Simulation summary

## CaTi2O4-type magnesium aluminium oxide, substitutional zinc on the magnesium site (Zn_{Mg}), 1 out of 6
TPSS results
remark: doubtful: it includes the strain energy of another functional's geometry
substitution energy: 3.04 eV

## Cs3RbK2Bi2 [P3m1], substitutional sodium on the rubidium site (Na_{Rb}), 1 out of 4
rev-vdW-DF2 results
remark: doubtful: it includes the strain energy of another functional's geometry
substitution energy: 0.35 eV

## Sc4SbTe3 [Cmmm], substitutional tin on the antimony site (Sn_{Sb}), 1 out of 4
HSE06 results
remark: doubtful: it includes the strain energy of another functional's geometry
substitution energy: 0.61 eV

## MgYRh [Pnma], substitutional silver on the magnesium site (Ag_{Mg}), 1 out of 8
r2SCAN results
substitution energy: 0.27 eV

## LaYRu2Zn [Cm], substitutional hafnium on the yttrium site (Hf_{Y}), 1 out of 6
AM05 results
remark: doubtful: it includes the strain energy of another functional's geometry
substitution energy: 0.09 eV

## Zr3AgZn2 [P4/mmm], substitutional vanadium on the zirconium site (13-fold site), 1 out of 12
PET-OMat-S (machine-learned potential) results
substitution energy: 1.01 eV

## hexagonal dilithium peroxide [P63/mmc], substitutional silver on the lithium site (Ag_{Li}) (site 2 of 2), 1 out of 16
r2SCAN+rVV10 results
substitution energy: 6.11 eV

## GdTaO4 [P2/c], Cr substituting for Ta, 1 in 4
HSE06 results
remark: doubtful: it includes the strain energy of another functional's geometry
substitution energy: 5.79 eV

## BaSr2Cu [R3m], substitutional scandium on the strontium site (Sc_{Sr}) (site 1 of 2), 1 out of 14
PBEsol results
substitution energy: 0.65 eV

## In6N2P3Sb [Pm], substitutional sulfur on the phosphorus site (S_{P}) (site 2 of 3), 1 out of 6
r2SCAN results
substitution energy: -0.74 eV

## Ba2MgRuO6 [Fm-3m], substitutional osmium on the ruthenium site (Os_{Ru}), 1 out of 4
r2SCAN results
remark: not the ground state; doubtful
substitution energy: -1.53 eV

## VNi3Se4 [P-43m], substitutional manganese on the vanadium site (Mn_{V}), 1 out of 4
AM05 results
remark: doubtful: it includes the strain energy of another functional's geometry
substitution energy: 1.09 eV

## TiWMo2Co12 [P-6m2], substitutional lead on the molybdenum site (Pb_{Mo}), 1 out of 6
optB88-vdW results
remark: doubtful: it includes the strain energy of another functional's geometry
substitution energy: 2.69 eV

## MnFe2Pd2Ni7 [P-4m2], substitutional gold on the palladium site (Au_{Pd}), 1 out of 8
PBEsol results
substitution energy: 0.30 eV

## Zr3GeO8 [I-42m], substitutional silver on the germanium site (Ag_{Ge}), 1 out of 4
MACE-MPA-0 (machine-learned potential) results
substitution energy: 7.40 eV

## MgLaPt4Al2 [R-3m], substitutional cadmium on the aluminum site (Cd_{Al}), 1 out of 8
r2SCAN+SOC results
remark: doubtful: it includes the strain energy of another functional's geometry
substitution energy: 1.62 eV

## Ti2Sn2S5Se3 [Cm], substitutional phosphorus on the sulfur site (P_{S}) (site 3 of 4), 1 out of 10
r2SCAN results
substitution energy: 2.17 eV

## stannite Cu2HgSiTe4, substitutional lead on the silicon site (Pb_{Si}), 1 out of 4
r2SCAN results
substitution energy: 0.18 eV

## delta-WN [P-6m2], Ru substituting for W, 1 in 18
PBEsol results
substitution energy: 0.19 eV

## InGa3PAs3 [P1], substitutional lead on the gallium site (Pb_{Ga}) (next to 3 As and 1 P), 1 out of 12
PET-OMat-S (machine-learned potential) results
substitution energy: 1.33 eV

## Sr4Bi2Sb [I-42d], substitutional silicon on the antimony site (Si_{Sb}), 1 out of 4
PBEsol results
substitution energy: 2.26 eV

## Au5In [P4/mmm], substitutional lead on the indium site (Pb_{In}), 1 out of 4
r2SCAN+SOC results
remark: doubtful: it includes the strain energy of another functional's geometry
substitution energy: 0.91 eV

## Ca4Ni [R-3m], Cu substituting for Ni, 1 in 7
HSE06 results
substitution energy: 0.09 eV

## trichromium dicarbide [Cmcm], substitutional silicon on the carbon site (Si_{C}) (6-fold site), 1 out of 12
r2SCAN+rVV10 results
substitution energy: 3.95 eV